Computed values

r2SCAN run on Ba4Nb2O9 (P-3m1) finished: mean Ba Bader volume = 24.9 Å3, mean Nb Bader volume = 9.2 Å3, mean O Bader volume = 15.2 Å3
HSE06 run on cubic BaF7Ta (#205) finished: calculated direct gap Eg^dir = 8.11 eV, calculated electronic band gap Eg with SOC included = 8.06 eV, calculated lowest direct bandgap including spin-orbit interaction = 8.06 eV
r²SCAN+rVV10 run on tetragonal Cl4KRbSn (#107) finished: average volume per atom = 34.4 Å³ per atom
r2SCAN run on tetragonal Hf2NbSn (#123) finished: optical absorption per unit volume of a small spherical particle in water between 400 and 700 nm = 12 μm²/μm³, optical absorption per unit volume of a small spherical particle in water between 700 and 1350 nm = 5.0 μm²/μm³